## Te₄Sb₃AsCl₄ (Cm, no. 8)
rVV10 results
mean bond length between the Cl site and its 3 nearest neighbours: 2.962 Å